Relaxed structures from a DFT study of a C vacancy near the interface of Al2O3 on 4H-SiC(0001)

They can include metastable forms and reference structures, such as a clean host or a free molecule. Learned potentials proposed many of the starting structures, and made any amorphous part.

A periodic cell (Al50C74H4O81Si75, charge -2), relaxed in HSE06:
284
Lattice="11.0974 0 0 -0.4268 11.0892 0 0.2194 0.2714 24.2736" pbc="T T T"
C 8.167 0.801 0.121
C 10.315 3.088 0.22
C 7.304 3.751 0.214
C 4.272 4.441 0.178
C 6.475 6.658 0.226
C 0.426 8.21 0.204
C 5.576 9.63 0.181
C 0.046 0.095 0.284
C 5.167 1.523 0.311
C 3.42 7.52 0.274
C 8.668 8.915 0.254
C 2.577 10.483 0.264
C 2.205 2.341 0.366
C 1.281 5.239 0.365
C 9.451 5.982 0.425
Si 6.475 0.269 0.81
Si 8.597 2.526 0.799
Si 4.729 6.195 0.776
Si 6.885 8.404 0.799
Si 0.448 1.846 0.883
Si 5.598 3.274 0.853
Si 7.723 5.453 0.911
Si 1.694 7.019 0.871
Si 3.911 9.214 0.904
Si 0.864 9.904 0.884
Si 8.991 10.685 0.859
Si 3.483 1.077 0.98
Si 2.626 4.059 1.006
Si 9.904 7.703 0.994
Si 10.697 4.746 1.059
C 6.462 0.304 2.72
C 8.594 2.53 2.722
C 5.597 3.277 2.75
C 4.729 6.23 2.704
C 6.9 8.443 2.709
C 9.014 10.675 2.747
C 3.47 1.068 2.815
C 0.482 1.816 2.766
C 2.611 4.033 2.845
C 7.728 5.478 2.789
C 1.743 6.973 2.769
C 9.876 7.712 2.839
C 3.885 9.213 2.769
C 0.909 9.935 2.765
C 10.712 4.751 2.884
Si 1.752 0.575 3.406
Si 9.863 1.31 3.396
Si 6.887 2.034 3.371
Si 3.907 2.798 3.441
Si 8.992 4.243 3.441
Si 6.014 5.003 3.397
Si 3.04 5.768 3.425
Si 8.156 7.212 3.417
Si 5.179 7.954 3.362
Si 2.182 8.698 3.41
Si 10.291 9.449 3.416
Si 7.308 10.168 3.379
Si 4.337 10.918 3.416
Si 0.903 3.521 3.467
Si 0.056 6.49 3.473
C 1.76 0.587 5.269
C 9.866 1.31 5.285
C 6.882 2.037 5.271
C 3.901 2.791 5.314
C 0.908 3.525 5.333
C 9.008 4.255 5.319
C 6.024 5.005 5.286
C 3.04 5.755 5.307
C 0.056 6.488 5.341
C 8.16 7.223 5.298
C 5.174 7.954 5.26
C 2.187 8.7 5.285
C 10.294 9.454 5.286
C 7.302 10.169 5.267
C 4.322 10.915 5.293
Si 6.456 0.31 5.918
Si 3.464 1.058 5.928
Si 0.479 1.794 5.939
Si 8.582 2.531 5.933
Si 5.614 3.278 5.926
Si 2.617 4.026 5.95
Si 7.735 5.5 5.935
Si 4.75 6.237 5.93
Si 6.874 8.449 5.923
Si 3.894 9.184 5.926
Si 0.912 9.95 5.896
Si 9.005 10.67 5.919
Si 10.721 4.759 5.963
Si 1.761 6.989 5.968
Si 9.872 7.734 5.951
C 0.924 9.983 7.715
C 6.446 0.305 7.793
C 3.466 1.058 7.798
C 0.478 1.793 7.807
C 8.58 2.532 7.811
C 5.622 3.277 7.805
C 2.615 4.02 7.827
C 10.726 4.761 7.836
C 7.756 5.507 7.807
C 4.759 6.227 7.806
C 1.767 6.986 7.838
C 9.877 7.747 7.816
C 6.865 8.446 7.799
C 3.889 9.179 7.803
C 8.994 10.666 7.784
Si 8.143 0.798 8.441
Si 5.171 1.542 8.426
Si 2.188 2.279 8.449
Si 10.295 3.018 8.446
Si 4.333 4.502 8.439
Si 10.72 11.131 8.431
Si 7.327 3.794 8.456
Si 1.339 5.267 8.48
Si 9.466 6.033 8.466
Si 6.469 6.719 8.455
Si 3.478 7.455 8.47
Si 0.512 8.317 8.479
Si 8.568 8.944 8.457
Si 5.586 9.67 8.463
Si 2.595 10.415 8.463
C 8.104 0.799 10.332
C 5.152 1.536 10.293
C 10.293 2.984 10.321
C 4.337 4.471 10.326
C 9.504 6.056 10.332
C 6.493 6.696 10.331
C 3.547 7.411 10.348
C 8.486 8.952 10.323
C 2.568 10.344 10.325
C 10.699 11.03 10.266
C 2.185 2.261 10.351
C 7.337 3.81 10.362
C 1.348 5.252 10.378
C 5.568 9.662 10.362
Si 0.715 9.138 10.803
Si 3.434 0.983 10.937
Si 0.469 1.653 10.87
Si 8.569 2.512 10.881
Si 5.628 3.25 10.896
Si 2.624 3.996 10.939
Si 10.716 4.751 10.946
Si 4.806 6.195 10.934
Si 3.849 9.164 10.931
Si 9.001 10.654 10.875
Si 6.394 0.296 10.965
Si 7.821 5.565 11.03
Si 1.827 7.002 11.037
Si 9.853 7.841 11.029
Si 6.835 8.427 10.995
H 0.485 1.64 12.35
H 4.789 6.143 12.425
O 10.578 4.656 12.53
O 9.061 10.734 12.52
O 6.18 0.359 12.607
O 3.628 1.131 12.629
O 8.446 2.466 12.554
O 5.635 3.181 12.574
O 2.803 3.978 12.623
O 6.83 8.273 12.601
O 3.753 9.251 12.598
O 0.803 9.444 12.553
O 7.973 5.689 12.67
O 1.972 6.736 12.706
O 9.616 7.861 12.701
Al 4.231 10.812 13.426
Al 4.053 2.9 13.509
Al 9.357 4.063 13.634
Al 8.048 7.441 13.554
Al 1.972 8.437 13.643
Al 10.174 9.392 13.648
Al 9.582 1.01 13.72
Al 6.917 2.344 13.722
Al 2.593 5.421 13.915
O 10.335 2.586 14.131
O 10.492 11.082 14.386
O 7.97 1.019 14.592
O 5.15 1.971 14.629
O 7.746 3.752 14.597
O 8.646 8.967 14.637
O 2.689 10.117 14.597
O 3.957 4.393 14.715
O 2.897 7.092 14.781
O 0.455 8.723 14.813
O 2.011 1.637 14.938
Al 1.082 11.018 14.872
Al 0.707 2.783 15.048
O 1.296 4.524 14.968
O 9.789 5.169 15.067
O 5.118 10.49 15.139
O 7.651 6.816 15.255
Al 7.996 5.13 15.699
Al 6.684 11.172 15.754
Al 0.17 5.467 15.965
Al 3.788 9.609 16.041
Al 4.736 1.351 16.212
Al 8.15 8.397 16.216
Al 4.438 4.375 16.399
Al 2.845 7.158 16.511
O 10.941 2.386 16.641
Al 0.37 8.596 16.608
O 0.568 10.652 16.631
O 0.98 6.864 16.671
O 6.211 4.37 16.77
O 4.523 8.021 16.847
O 6.391 1.369 16.887
O 2.299 8.875 16.882
O 7.349 10.023 16.91
O 3.457 11.112 17.031
O 4.044 2.753 17.119
O 9.696 8.446 17.171
O 8.874 5.066 17.325
O 3.261 5.522 17.278
Al 0.225 0.93 17.539
O 0.34 4.689 17.637
Al 6.835 2.94 17.672
Al 10.024 3.569 17.741
O 7.284 7.461 17.726
Al 1.912 10.436 17.858
O 8.515 2.624 18.081
Al 5.625 7.793 18.209
O 1.825 1.095 18.379
Al 1.868 5.174 18.398
Al 8.635 6.485 18.351
O 9.65 11.241 18.544
Al 3.265 2.104 18.554
O 0.569 9.061 18.645
Al 7.116 10.323 18.683
O 5.543 9.487 18.911
Al 9.89 9.064 18.977
O 2.367 3.551 19.194
O 10.602 2.647 19.255
Al 9.142 1.473 19.394
O 6.161 3.461 19.36
O 9.807 7.241 19.428
O 2.68 10.007 19.367
O 4.587 1.191 19.485
O 5.357 6.465 19.521
O 7.36 0.821 19.559
O 8.19 9.322 19.62
O 1.691 6.431 19.686
Al 4.296 10.473 19.673
O 8.124 5.522 19.766
Al 1.776 8.42 19.841
Al 6.47 5.118 19.938
Al 0.999 2.845 20.105
Al 5.916 2.053 20.447
O 3.377 8.129 20.607
Al 9.417 6.295 20.924
O 1.505 1.379 21.048
O 10.206 9.704 20.971
Al 4.425 6.894 21.061
O 9.603 1.159 21.201
O 0.68 4.181 21.199
Al 1.501 5.813 21.426
Al 8.514 9.197 21.416
O 4.506 10.325 21.439
Al 11.142 0.273 21.495
O 1.367 9.075 21.529
O 4.417 2.562 21.61
O 3.421 5.476 21.608
O 11.012 6.843 21.734
O 8.274 7.407 21.714
O 7.198 2.347 21.792
O 6.444 5.152 21.78
O 5.725 7.879 21.857
O 9.241 4.702 22.015
Al 3.023 9.335 22.042
O 7.26 10.364 21.974
Al 2.977 1.455 22.127
Al 8.25 0.949 22.385
Al 7.652 3.964 22.524
Al -0.016 8.529 22.533
Al 5.744 9.597 22.495
Al 3.94 4.071 22.626
Al 6.881 6.789 22.575
Al 10.837 4.231 22.741
O 2.749 10.973 23.034
O 0.373 0.354 23.144
O 3.534 8.065 23.135
O 9.351 9.147 23.129
O 2.605 2.827 23.183
O 1.226 5.275 23.224
H 5.368 1.793 23.492
H 9.72 6.3 23.611

A periodic cell (Al100C149H8O162Si150, charge +4), relaxed in HSE06:
569
Lattice="10.6706 11.0892 0 -11.5242 11.0892 0 0.2194 0.2714 24.2736" pbc="T T T"
C -3.358 11.88 0.132
C 7.741 11.881 0.126
C -0.78 3.078 0.237
C -3.791 3.74 0.22
C -4.623 6.648 0.237
C 0.429 8.202 0.218
C -5.524 9.619 0.196
C 5.576 9.622 0.185
C -1.211 14.167 0.232
C -4.223 14.83 0.22
C -7.253 15.522 0.186
C 3.846 15.52 0.181
C -5.05 17.74 0.23
C 0 19.292 0.211
C 0.047 0.086 0.292
C -7.677 7.509 0.285
C 3.422 7.511 0.292
C -2.429 8.907 0.263
C -8.52 10.472 0.28
C 2.581 10.475 0.28
C -0.378 11.175 0.287
C -6.362 12.601 0.323
C 4.738 12.603 0.322
C -2.855 19.997 0.254
C 2.205 2.331 0.378
C 1.282 5.231 0.38
C -1.645 5.974 0.439
C 1.777 13.42 0.368
C 0.853 16.32 0.37
C -2.074 17.063 0.431
Si -2.499 2.515 0.795
Si -6.37 6.185 0.771
Si 4.732 6.184 0.77
Si -4.216 8.394 0.795
Si 6.887 8.396 0.79
Si -5.052 11.348 0.806
Si 6.051 11.351 0.801
Si -2.93 13.606 0.793
Si -5.927 14.353 0.848
Si 5.173 14.356 0.845
Si 0.451 1.834 0.889
Si -3.375 5.442 0.906
Si 1.697 7.01 0.874
Si -7.19 9.204 0.91
Si 3.915 9.206 0.907
Si -10.234 9.894 0.885
Si 0.866 9.896 0.881
Si -2.106 10.678 0.853
Si 8.992 10.676 0.856
Si 0.023 12.926 0.879
Si -3.802 16.533 0.904
Si 1.266 18.1 0.867
Si 2.628 4.049 1.006
Si -1.192 7.696 0.993
Si -8.045 12.155 0.989
Si 3.054 12.16 0.984
Si 2.199 15.141 0.996
Si -1.62 18.785 0.989
Si -0.399 4.735 1.062
Si -0.828 15.828 1.057
C -2.502 2.521 2.73
C -6.37 6.224 2.709
C 4.731 6.223 2.709
C -4.199 8.436 2.716
C 6.902 8.438 2.712
C -5.066 11.386 2.728
C 6.039 11.387 2.724
C -2.934 13.611 2.727
C 0.485 1.804 2.785
C -3.371 5.47 2.795
C 1.746 6.969 2.787
C -7.217 9.204 2.784
C 3.886 9.206 2.786
C -10.191 9.925 2.779
C 0.909 9.927 2.782
C -2.081 10.667 2.759
C 9.017 10.668 2.757
C -8.06 12.147 2.834
C 3.039 12.15 2.832
C 0.058 12.892 2.781
C -5.93 14.357 2.756
C 5.172 14.36 2.752
C 2.184 15.116 2.844
C -3.799 16.559 2.791
C 1.314 18.056 2.776
C -1.65 18.795 2.845
C 2.611 4.025 2.855
C -0.385 4.741 2.894
C -1.222 7.708 2.854
C -0.815 15.831 2.887
Si 5.188 7.945 3.345
Si -1.233 1.302 3.392
Si -2.108 4.233 3.429
Si -5.087 4.998 3.382
Si 3.047 5.756 3.407
Si -2.948 7.203 3.397
Si -5.924 7.948 3.351
Si -8.921 8.691 3.408
Si 2.183 8.695 3.401
Si -0.803 9.445 3.406
Si -3.795 10.162 3.363
Si 7.314 10.162 3.37
Si -6.764 10.91 3.411
Si 4.345 10.916 3.399
Si -9.776 11.645 3.418
Si 1.323 11.651 3.406
Si -1.665 12.397 3.381
Si -4.641 13.117 3.361
Si 6.462 13.119 3.358
Si -7.618 13.876 3.435
Si 3.482 13.887 3.422
Si 0.478 14.606 3.449
Si -2.535 15.324 3.427
Si -5.509 16.082 3.382
Si 2.611 16.851 3.408
Si -3.369 18.292 3.401
Si -1.231 20.53 3.414
Si 0.906 3.508 3.46
Si 0.055 6.476 3.452
Si -0.373 17.569 3.456
C -1.23 1.307 5.297
C 0.91 3.515 5.341
C -2.093 4.252 5.322
C -5.08 5.005 5.285
C 3.049 5.744 5.308
C 0.056 6.477 5.336
C -2.946 7.216 5.298
C 5.183 7.947 5.259
C -5.93 7.952 5.265
C -8.917 8.69 5.302
C 2.188 8.698 5.32
C -0.798 9.448 5.32
C -3.801 10.165 5.266
C 7.31 10.166 5.275
C -6.78 10.911 5.3
C 4.331 10.917 5.289
C -9.77 11.648 5.309
C 1.331 11.654 5.318
C -1.662 12.398 5.287
C -4.649 13.123 5.275
C 6.456 13.127 5.272
C -7.627 13.871 5.323
C 3.475 13.881 5.306
C 0.483 14.609 5.326
C -2.521 15.337 5.317
C -5.504 16.085 5.284
C 2.612 16.837 5.304
C -0.374 17.565 5.334
C -3.368 18.301 5.298
C -1.229 20.531 5.304
Si 0.478 1.784 5.934
Si 2.619 4.013 5.933
Si -0.38 4.742 5.933
Si -3.376 5.489 5.911
Si -6.355 6.236 5.912
Si 4.762 6.23 5.906
Si 1.771 6.958 5.903
Si -1.242 7.709 5.888
Si -4.235 8.448 5.895
Si 6.885 8.446 5.906
Si -7.21 9.183 5.911
Si 3.925 9.187 5.879
Si 0.911 9.935 5.889
Si -2.111 10.678 5.88
Si 9.014 10.669 5.912
Si -5.079 11.401 5.9
Si 6.042 11.403 5.898
Si -8.063 12.141 5.923
Si 3.057 12.159 5.89
Si 0.041 12.897 5.905
Si -2.955 13.622 5.917
Si 8.153 13.616 5.919
Si -5.916 14.364 5.916
Si 5.188 14.369 5.905
Si 2.192 15.113 5.923
Si -0.81 15.84 5.935
Si -3.797 16.579 5.916
Si 1.331 18.059 5.936
Si -1.66 18.804 5.92
Si 0.477 21.01 5.926
C 0.484 1.791 7.823
C 2.618 4.02 7.831
C -0.376 4.756 7.829
C -3.364 5.505 7.804
C 4.762 6.231 7.801
C 1.778 6.956 7.816
C -1.239 7.72 7.801
C -4.236 8.449 7.788
C 6.883 8.447 7.801
C -7.216 9.185 7.809
C 3.93 9.184 7.776
C -2.126 10.672 7.77
C 9.013 10.673 7.801
C -5.093 11.398 7.791
C 6.032 11.404 7.791
C -8.066 12.148 7.813
C 3.056 12.171 7.777
C 0.048 12.9 7.792
C -2.959 13.62 7.814
C 8.151 13.627 7.815
C -5.915 14.371 7.811
C 5.191 14.379 7.799
C 2.19 15.104 7.813
C -0.808 15.837 7.822
C -3.787 16.584 7.804
C 4.316 17.324 7.806
C 1.33 18.048 7.822
C -1.658 18.806 7.8
C 0.481 21.004 7.813
C 0.914 9.93 7.941
Si 0.473 8.139 8.259
Si -0.467 11.224 8.347
Si -0.808 3.013 8.428
Si 1.332 5.223 8.449
Si -1.667 5.987 8.42
Si -4.654 6.725 8.434
Si 3.509 7.467 8.402
Si 8.59 8.945 8.433
Si -2.549 8.951 8.394
Si -5.519 9.676 8.438
Si 5.638 9.684 8.447
Si -8.494 10.424 8.448
Si 2.737 10.459 8.357
Si -3.416 11.904 8.424
Si 7.73 11.894 8.43
Si -6.359 12.645 8.422
Si 4.776 12.657 8.407
Si 1.766 13.391 8.425
Si -1.256 14.121 8.431
Si 6.887 14.88 8.445
Si -7.191 15.597 8.441
Si 3.901 15.599 8.431
Si -2.084 17.091 8.436
Si -5.049 17.811 8.446
Si 3.029 18.551 8.444
Si 0.047 19.277 8.445
Si -0.796 22.232 8.432
Si -9.332 13.379 8.451
Si -4.217 14.882 8.458
Si 0.902 16.328 8.451
O 0.61 8.265 10.115
Si 0.939 9.989 10.113
C -0.422 11.14 10.247
C -0.811 3.024 10.307
C -1.638 6.028 10.305
C -4.653 6.725 10.322
C 3.493 7.491 10.287
C -2.554 8.97 10.277
C 8.58 8.953 10.311
C -5.533 9.669 10.341
C 2.659 10.444 10.28
C -3.424 11.88 10.32
C 7.708 11.896 10.326
C -6.357 12.658 10.296
C 4.754 12.654 10.28
C 1.764 13.373 10.334
C -1.26 14.073 10.319
C -7.196 15.603 10.347
C 3.9 15.584 10.332
C -2.068 17.099 10.307
C -5.047 17.81 10.335
C 3.017 18.543 10.34
C 0.054 19.26 10.338
C -0.789 22.224 10.317
C 2.196 2.321 10.37
C 1.319 5.283 10.381
C 5.608 9.688 10.366
C -8.497 10.441 10.356
C -4.208 14.897 10.382
C 6.896 14.905 10.372
C 0.9 16.299 10.356
Si 0.476 1.778 10.901
Si 4.79 6.237 10.932
Si 1.863 6.96 10.902
Si -7.242 9.174 10.949
Si 3.919 9.195 10.929
Si -2.141 10.681 10.884
Si 9.011 10.668 10.904
Si 3.068 12.188 10.934
Si 0.051 12.875 10.897
Si -2.984 13.598 10.907
Si 8.15 13.614 10.88
Si -5.906 14.362 10.939
Si 5.19 14.367 10.927
Si 2.195 15.106 10.941
Si -0.835 15.83 10.934
Si 4.311 17.321 10.934
Si 2.636 4.036 10.972
Si -0.415 4.742 10.966
Si -3.368 5.555 11.025
Si -1.545 7.682 11.025
Si -4.295 8.439 10.988
Si 6.897 8.435 10.998
Si -5.147 11.39 10.973
Si 6.003 11.423 10.972
Si -8.042 12.166 10.959
Si -3.727 16.64 11.035
Si 1.318 18.017 10.965
Si -1.664 18.82 10.955
Si 0.477 20.973 10.957
H 0.49 1.745 12.375
H 4.699 6.268 12.418
O 1.687 7.333 12.421
H 0.077 12.731 12.365
H 4.313 17.297 12.424
O -0.576 4.675 12.538
O 9.089 10.732 12.534
O -2.009 10.765 12.515
O 8.055 13.555 12.539
O -0.941 15.766 12.513
O -3.157 5.802 12.631
O -1.309 7.988 12.565
O -4.17 8.342 12.583
O 6.914 8.287 12.592
O -7.334 9.237 12.598
O 3.739 9.327 12.568
O -5.366 11.394 12.592
O 5.807 11.543 12.613
O -7.899 12.238 12.636
O 3.178 12.234 12.588
O -3.119 13.488 12.562
O -5.937 14.268 12.613
O 5.184 14.252 12.603
O 2.355 15.09 12.62
O 1.409 17.953 12.622
O -1.777 18.983 12.607
O 0.462 20.746 12.597
O 2.783 4.046 12.665
O -3.506 16.794 12.664
Al -6.836 10.783 13.491
Al 3.584 13.966 13.54
Al -3.123 7.379 13.621
Al 2.315 8.546 13.594
Al 4.313 10.985 13.587
Al -7.516 13.883 13.573
Al -3.404 18.529 13.565
Al -1.731 3.998 13.692
Al -1.141 9.556 13.669
Al 6.535 13.361 13.658
Al -2.166 15.267 13.663
Al 1.581 19.537 13.681
Al -1.319 20.485 13.695
O 0.689 9.38 13.844
Al 9.191 12.073 13.764
Al -2.048 12.221 13.777
Al -4.641 13.482 13.787
Al 2.119 16.462 13.951
Al 2.62 5.204 14.117
O -1.227 13.754 14.119
O -0.737 2.562 14.153
O 10.528 11.083 14.401
O -3.385 3.723 14.542
O 2.867 6.97 14.602
O -2.402 8.789 14.64
O -8.366 10.109 14.591
O 2.881 10.082 14.643
O -0.847 11.145 14.558
O -3.633 12.131 14.613
O 7.579 12.095 14.584
O 4.568 12.811 14.572
O -6.383 12.975 14.65
O -3.786 14.89 14.581
O -2.804 19.992 14.618
O 3.513 15.401 14.735
O 2.452 18.114 14.728
O 3.963 4.265 14.805
Al 0.969 10.941 14.798
O 1.486 12.636 14.823
O 0.064 19.812 14.782
Al -9.968 11.023 14.892
O -9.46 12.751 14.88
O 1.237 4.495 15.007
O -1.385 5.169 15.034
O 0.837 15.582 14.964
Al 0.714 2.742 15.109
O -5.933 10.401 15.134
O 5.287 10.394 15.14
Al 0.244 13.835 15.058
O -1.75 16.35 15.055
O -3.897 17.912 15.235
O -3.555 6.769 15.27
Al -3.202 5.074 15.73
Al -3.558 16.238 15.739
Al -4.445 11.176 15.804
Al 6.758 11.17 15.793
Al 0.067 5.482 15.955
Al -0.275 16.547 15.988
Al -7.269 9.586 16.077
Al 3.949 9.572 16.066
Al -3.355 19.463 16.228
O 0.855 6.999 16.318
Al -2.988 8.35 16.283
Al 4.341 12.439 16.273
Al -6.804 12.461 16.28
Al 2.822 7.147 16.397
Al 4.011 15.454 16.43
Al -7.071 15.444 16.495
Al 2.419 18.222 16.49
O 0.571 10.501 16.584
O -10.505 10.669 16.622
O -0.583 13.418 16.635
O 0.565 17.939 16.643
Al -0.042 19.67 16.617
O -0.111 2.396 16.679
O 5.813 15.432 16.738
O 4.542 7.941 16.766
O -6.573 7.972 16.832
O -8.788 8.857 16.839
O 6.009 12.49 16.847
O -5.3 15.441 16.795
Al 0.354 8.588 16.932
O 2.313 8.819 16.852
O -3.739 9.998 16.902
O 7.415 10.01 16.921
O -5.145 12.455 16.917
O -7.631 11.096 17.017
O 3.565 11.053 17.024
O 3.627 13.826 17.133
O 3.181 5.533 17.216
O -1.425 8.455 17.198
O -7.49 13.842 17.185
O -1.805 19.519 17.156
O -2.213 5.066 17.312
O -2.636 16.126 17.323
O 2.829 16.586 17.265
Al -0.2 11.945 17.517
Al 0.244 0.927 17.592
O 0.34 4.786 17.63
O -0.081 15.747 17.626
O -3.824 7.431 17.738
Al -4.668 14.009 17.73
Al 6.436 14.022 17.716
O -4.228 18.515 17.707
Al -1.049 3.586 17.784
Al 2.018 10.445 17.78
Al -1.482 14.614 17.76
Al -9.177 10.415 17.86
O -2.988 13.674 18.086
O 8.116 13.719 18.097
Al 5.632 7.749 18.187
Al -5.493 7.758 18.229
O 1.446 12.127 18.255
Al -2.485 6.448 18.391
O -9.675 12.157 18.398
Al 1.44 16.24 18.413
Al -2.881 17.543 18.366
Al 1.885 5.128 18.453
O -1.414 11.172 18.559
O 9.66 11.23 18.556
Al -8.254 13.167 18.628
Al 2.832 13.187 18.586
O 0.156 20.133 18.62
O 0.545 8.973 18.693
Al -3.998 10.294 18.699
Al 7.13 10.29 18.697
O -5.571 9.464 18.889
O 5.535 9.456 18.858
Al -1.622 20.129 18.991
Al -1.245 9.073 19.078
O 2.363 3.534 19.219
O -0.896 13.678 19.247
O 1.921 14.609 19.199
O -0.464 2.64 19.256
O 2.694 9.947 19.302
O -8.398 9.966 19.346
O -1.313 7.222 19.443
Al -2.367 12.514 19.407
Al 8.723 12.545 19.408
O -5.364 14.533 19.378
O 5.719 14.533 19.357
O -1.703 18.305 19.424
O -5.75 6.44 19.529
O 5.343 6.442 19.503
O 6.935 11.891 19.533
O -6.925 12.253 19.503
O 4.154 12.252 19.474
O 8.193 9.282 19.621
O -4.148 11.882 19.551
O 1.707 6.42 19.681
O -2.95 9.29 19.653
Al -6.798 10.444 19.695
Al 4.3 10.436 19.669
O 1.266 17.501 19.681
O -2.982 5.478 19.784
O -3.401 16.591 19.771
Al 1.351 19.493 19.848
Al 1.793 8.407 19.876
Al -4.642 5.095 19.969
Al -5.055 16.195 19.955
Al 0.559 13.93 20.145
Al 1 2.831 20.157
Al -5.618 13.131 20.482
Al 5.475 13.122 20.46
O -7.731 8.109 20.629
O 3.37 8.12 20.648
Al -1.675 6.275 20.95
Al -2.099 17.371 20.934
O -0.911 9.675 20.963
O 1.095 12.438 21.021
O -1.319 20.774 20.963
Al -6.678 6.878 21.079
Al 4.43 6.879 21.065
O -10.007 12.449 21.059
O 0.681 4.183 21.214
O -1.91 12.217 21.208
O 9.187 12.237 21.203
O 0.24 15.269 21.209
Al 1.512 5.807 21.446
Al 8.514 9.18 21.421
O 4.502 10.314 21.432
Al 1.076 16.895 21.434
O 1.364 9.121 21.535
Al -2.607 9.175 21.453
O -6.597 10.308 21.453
Al -0.369 11.333 21.499
Al 10.723 11.336 21.504
O 0.936 20.178 21.528
O 3.42 5.466 21.613
O -7.113 13.639 21.617
O 3.988 13.631 21.605
O 2.989 16.547 21.613
O -0.063 6.849 21.733
O -2.818 7.384 21.743
O -0.503 17.928 21.737
O -3.243 18.483 21.722
O -4.665 5.13 21.799
O -4.323 13.42 21.8
O 6.774 13.42 21.787
O -5.09 16.231 21.788
O -5.371 7.863 21.863
O 5.725 7.868 21.855
O -1.849 4.692 22.03
O -3.847 10.352 21.997
O 7.26 10.354 21.968
O -2.287 15.783 22.024
Al -8.081 9.322 22.057
Al 3.025 9.332 22.073
Al 2.552 12.525 22.132
Al -8.547 12.526 22.151
Al -3.272 12.024 22.389
Al 7.829 12.026 22.383
Al -3.441 3.946 22.526
Al -0.006 8.52 22.54
Al -5.364 9.58 22.508
Al 5.746 9.589 22.49
Al -3.874 15.042 22.526
Al -0.44 19.608 22.532
Al -4.223 6.769 22.585
Al 3.517 15.146 22.623
Al -7.583 15.15 22.63
Al -4.641 17.869 22.576
Al -0.258 4.216 22.756
Al -0.696 15.316 22.752
O -7.558 8.056 23.149
O -1.736 9.149 23.14
O -8.343 10.958 23.056
O 2.769 10.964 23.056
O -0.023 11.441 23.148
O -2.168 20.238 23.133
O 2.606 2.818 23.198
O 1.223 5.271 23.242
O 3.53 8.057 23.158
O -11.141 11.451 23.154
O 2.181 13.899 23.188
O 0.793 16.353 23.234
H -6.169 12.868 23.503
H 4.928 12.871 23.502
H -1.373 6.295 23.625
H -1.803 17.384 23.616
